Simulation summary

r2SCAN meta-GGA gives Te substituting for As in Sc4PAsSb2 in P2/m (1 in 4) a lattice parameter a of 6.897 Å, a lattice parameter b of 3.978 Å, a lattice parameter c of 7.005 Å, an average bond length at the dopant site (6 nearest neighbors) of 2.895 Å and a ΔV/V (per-atom volumes) of 1.451 %.
HSE06 hybrid DFT predicts that the (1 0 0) facet of CdHg₂Zn₂Te₅ in C2 (5.0 Å thick film) has an electron affinity of 2.98 eV.
rMS-RPBEl gives the (110) surface of InGa2Sb3 in Cmc21 (13.0 Å film) an electron affinity of 3.69 eV.
HSEsol predicts that a two-dimensional structure of PtSnNb₂S₈ in Pm (2-layer stack) has a calculated electronic band gap of 0.00 eV.
HSEsol gives the (112̄0) facet of Co₆PdNi in P3m1 (3.8 Å thick film) a calculated electronic band gap of 0.00 eV.
HSE06 hybrid DFT gives the (1 0 0) facet of PtTe₅ in Cmmm (8.2 Å thick film) (remark: doubtful: it includes the strain energy of another functional's geometry) a surface formation energy of 0.59 J/m².
optB88-vdW gives hafnium incorporated on the tantalum sublattice (Hf_Ta) (site 3 of 3) in Ta₅Mo₄ in P3̄m1 (substitution level 1/20) (remark: doubtful: it includes the strain energy of another functional's geometry) a substitution energy E_sub of 0.46 eV.
MACE-MPA-0 (machine-learned potential) predicts that neutral antisite aluminum on the strontium sublattice (Al_Sr) in SrCaAuAl in Amm2 (24-atom supercell, referenced to the pure elements) has a formation energy of 0.84 eV.